Calculated properties

a-In–Ga–Zn–O with cation ratio In:Ga:Zn = 5:1:3, O atom (bonded to 4 In at 2.07 to 2.46 Å), pristine, quenched model 5 | LAK on r²SCAN geometries (remark: such values missed their lab check; a learned potential made the glass) | electric quadrupole coupling constant C_Q of the O-17 nucleus 1.76 MHz
H:Si0.5Ge0.5(100)-(2×1) with both atoms of every dimer singly H-terminated, Al atom (in C2H6Al; bonded to 2 C, and to Si of the surface) of the adsorbed product of the step Si-H* + AlMe3 → Si-AlMe2* + CH4, at a coverage of 0.82/nm² | HSE06 ΔSCF on r²SCAN+rVV10 geometries (remark: not checked against measurements; one random arrangement of the alloy; the product may have lower forms) | Al 2p3/2 chemical shift referenced to Al bonded to 3 C in trimethylaluminum (TMA) vapor -1.31 eV